1. Na2Mn2CS in P4mm: PBEsol mean atomic volume 17.8 Å³ per atom
2. cubic Mg₃ZnO₄ in Pm3̄m, at 10 GPa: PBEsol (remark: without LO-TO splitting) highest phonon wavenumber at q = 0 (without LO–TO splitting) 557 cm⁻¹
3. ilmenite-type magnesium metastannate, -1.5% biaxial strain in the (0001) plane, other dimensions held: PBEsol hole effective mass mh* harmonically averaged over directions 1.721 m_0, strain energy per atom 7.303 meV per atom, direction-averaged in-plane stress σip (positive for tension) -6.621 GPa
4. trigonal CuCdScO₃ in P3m1, at 8 GPa: r2SCAN theoretical band gap 0.00 eV
5. trigonal Cd₅HgS₂Se₄ in P3m1: PBE theoretical band gap 0.20 eV
6. MnNiF4 in Cmmm: RPBE net magnetization 0.50 μB per atom
7. cubic Sn₂Ta₂O₇ in Fd3̄m: PBEsol formation energy -2.28 eV/atom
8. wurtzite beryllium monosulfide, at 5 GPa: PBEsol static dielectric constant ε0 7.1
9. monoclinic In₂Hf₂O₇ in C2/m, at 6 GPa: rSCAN mean atomic volume 12.0 Å³ per atom
10. trigonal LaAlTe₃ in P3m1: MACE-MPA-0+D3(BJ) (machine-learned potential) bulk elastic modulus 21 GPa
11. monoclinic Hf₃Zr₃SiC₂N₃ in Cm, +1.6% biaxial strain in the (001) plane: PBEsol mean atomic volume 13.3 Å³ per atom
12. rhombohedral Mo₂Ti₂CN₃ in R3m: PBEsol average DOS within approximately ±0.2 eV of the Fermi level 0.509 states/eV per atom
13. IrSn4 in Ccce: r2SCAN average DOS within approximately ±0.2 eV of the Fermi level 0.368 states/eV per atom
14. tetragonal Zr₂N₂O in I4/mmm, at 3 GPa: PBEsol mean atomic volume 17.2 Å³ per atom
15. NbMoGe2Si2 in F222: PET-OMat-S (machine-learned potential) min. optical phonon freq. at Γ (imag. as negative) 127.6 cm⁻¹
16. AgS in F-43m: PET-MAD-S 1.6 (machine-learned potential) Hill shear modulus 6.95 GPa, isotropic Young's modulus in the Voigt–Reuss–Hill (VRH) scheme 20.17 GPa, elastic constant C11 71.87 GPa, elastic constant C12 67.33 GPa, elastic constant C44 14.04 GPa, Poisson's ratio (Voigt–Reuss–Hill average) 0.451